Calculated properties

[r2SCAN+rVV10] a-SiO2 (4.1 OH/nm²), etch step (*O)3SiCl + HCl(g) → (*O)2SiCl2 + *OH (HCl breaking the Si-O back bond), Si site with initial Si-O bond lengths of 1.61, 1.62 and 1.64 Å and Si-Cl of 2.04 Å, cleavage of the 1.64 Å bond, 1.45 nm² surface cell (remark: one patch of a glass that a learned potential made; one site of one small amorphous model; the reference surface relaxed to a lower form; the surface is metastable, as it has a lower form): Si-Cl distance at the transition state (a bond that the reaction forms) = 2.57 Å, O-H distance at the transition state (a bond that the reaction forms) = 1.04 Å, chlorine–hydrogen separation in the transition state for the bond that breaks = 1.81 Å, silicon–oxygen separation in the transition state for the bond that breaks = 1.81 Å
[r2SCAN+rVV10] mono-H-terminated Si(111), one H per top-layer Si, etch step (*Si)SiCl3 → *SiCl + SiCl2(g) (SiCl2 leaving), in-plane supercell area: 1.15 nm2: Si-Cl separation at the saddle point (bond formed in the reaction) = 2.34 Å, interatomic Si-Cl distance in the activated complex (bond cleaved by the reaction) = 2.33 Å, Si···Si separation in the transition state, a bond that is broken = 2.72 Å, ω_imag at the TS, lower bound on its absolute value = 129 cm⁻¹